Computed values

When Si2SnGe in P-4m2 ((3,3) superlattice) is calculated with r2SCAN, the atomic volume is 24.2 Å3/atom. When NbZnCd2 in P4/mmm is calculated with PET-OMat-S (machine-learned potential), the formation enthalpy is 0.08 eV atom⁻¹. When YCoFeSiGe in P-4m2 ((1,1) superlattice) is calculated with PBEsol, the electronic DOS in a window of about ±0.4 eV centered on the Fermi energy is 0.674 states/eV per atom. We ran PET-OMat-S (machine-learned potential) on CrFePt6 in P4/mmm ((1,1) superlattice) and found that its bulk modulus B0 is 184 GPa. When Mg2LiY in P4/mmm ((4,4) superlattice) is calculated with HSE06, the formation enthalpy is -0.09 eV atom⁻¹. We ran r2SCAN on MgTaAu2 in P4/mmm and found that its bulk modulus B0 is 137 GPa. We ran PBEsol+D3 on Na4SiGeO6 in Cm ((1,1) superlattice) and found that its electron band mass is 0.45 m_0. We ran PBEsol on LaZr2Si in Cmcm and found that its formation enthalpy is -0.45 eV atom⁻¹. We ran RPA@r2SCAN on TaN in P-62m and found that its formation enthalpy is -1.25 eV atom⁻¹. Experimentally, TaN (phase not stated) has a formation enthalpy of -58.2 kcal/mol (298 K). When Ag2BiSb in Pmma ((1,1) superlattice) is calculated with PET-OMAD-S (machine-learned potential) (remark: doubtful: it relaxed to a cell whose proportions differ from the given one's by over 8%), the bulk modulus B0 is 72 GPa. When InSn in P-3m1 ((4,4) superlattice) is calculated with LDA, the electronic DOS in a window of about ±0.4 eV centered on the Fermi energy is 0.502 states/eV per atom. When InN in F-43m is calculated with LDA, the empirical Vickers hardness estimate is 8.313 GPa, the polycrystalline longitudinal sound velocity is 5.558 km s⁻¹, the transverse sound velocity vt of the polycrystalline aggregate is 2.779 km s⁻¹ and the Debye temperature (elastic) is 376.3 K. As measured, InN (P63mc) has a Vickers hardness of 11.2 GPa. As measured, InN (wurtzite, P63mc) has a Debye temperature of 660 K (calorimetric, calorimetry). We ran PBEsol on MnNi5 in Amm2 and found that its calculated band-gap energy is 0.00 eV. We ran r2SCAN+rVV10 on CrMoO4 in R3m (1 + 1 superlattice) and found that its formation enthalpy is -1.89 eV atom⁻¹. We ran SCAN on HfNi4Hg in F-43m and found that its electronic DOS in a window of about ±0.4 eV centered on the Fermi energy is 0.695 states/eV per atom. When Fe2CoNi4W in P4/mmm ((1,1) superlattice) is calculated with GAM, the atomic volume is 11.7 Å3/atom.